DFT results

Formula	Space group	System	Theory	Mean atomic volume [Å³/atom]
Sr3NiO4	C2/m, monoclinic	non-spin-polarized	r2SCAN+U	15
Co2Hf2NbN5	C2/m, monoclinic	-	DFT-r2SCAN	11